First-principles data

Ag2BaSrSb2 [P-4m2] | HSE | calculated band gap: 1.16 eV
titanium nitride [P63/mmc], wurtzite starting geometry | HSE | calculated band gap: 0.00 eV; vs experimental value: TiN (rock-salt (B1), Fm-3m): band gap 0 eV (a metal, no gap)
Ag2Cu5Al [I4/mmm], lattice fixed to that of Ag2Zn5Al | HSE12s | calculated band gap: 0.00 eV
AgPdSn2 [P4/mmm], on the lattice of AgInSn2 | r2SCAN+SOC | calculated band gap: 0.00 eV